compound; symmetry; case; lab value; functional; theoretical VBM–CBM gap [eV]
SrCaAu₂Ga₂; #164; ε_[11̄00] = +0.75%, uniaxial; -; HSE; 0.0
Ni₅Sn; #155; -; -; HSE; 0.0
NbRuBi; #216; -; -; DFT-LDA; 0.4
γ-cesium tin bromide; -; -; -; rev-vdW-DF2; 2.4
YCu₂As₂; #164; -; -; HISS+SOC; 0.0
KClF₂; #166; -; -; MS1; 4.0
Al3B4N7; R3m; at 2.5 GPa; -; sX-LDA; 4.1
Ba₂SrO₃; #63; at 6 GPa; -; HSE; 4.0
HfTi₂GeO₈; #44; -; -; GGA-PBEsol; 1.5
Na2In2TeSe3; C2; on the lattice of Ag2In2TeSe3; -; B1WC; 2.4
Zn₃Cd₂HgTe₆; #156; -; -; r²SCAN; 0.8
WSn; #191; -; -; TPSS; 0.0
Al₂HfN; #71; -; -; v2-sregTM; 0.0
Cs₂PbZn₂Se₄; #12; -; -; HSE; 2.1
InGa₆P₇; #119; -; -; evGW@r²SCAN; 2.0
C₃Si₅; #121; -; -; HSE; 0.9
SrAl2S4; I422; -1.6% biaxial strain in the (110) plane; -; GW (G₀W₀@r²SCAN); 5.7
GeSi₇C₂; #160; at 6 GPa; -; HSE; 0.0
BeHg₂STe₂; #186; -; -; r²SCAN; 0.0
CsAg₂Bi; #59; with the lattice vectors of CsNa₂Bi; -; HSE; 0.0
B2 iron monosilicide; -; at 12 GPa; FeSi (B20, P213) at ambient pressure: band gap = 0.06 eV (approximate value); HSE03; 0.0
Pb₃Sn₃S₄Se₂; #156; -; -; vdW-DF3-opt2; 0.2
C3IN; P21/m; at 3 GPa; -; HSE06+D3; 3.6
W2ZnO4; Fd-3m; -1.5% biaxial strain in the (111) plane; -; HSE; 0.0